Compound; Space group; System; Functional; Remark; b(⁹¹Zr) (axial hf coupling, A∥ = a + 2b) [MHz]
monoclinic ZrO2; P21/c, #14; F_O, charge 0, spin 1/2, on the O site with 3 Zr at a mean 2.09 Å, about C1 symmetry, nucleus: Zr with 7 O at 2.06 to 2.25 Å, 3.41 Å from the atom with the most spin; HSE06; "hardly checked against measurements for such a metal; the orbital term is left out, and may be large; the isotropic part lacks core polarization"; 1.15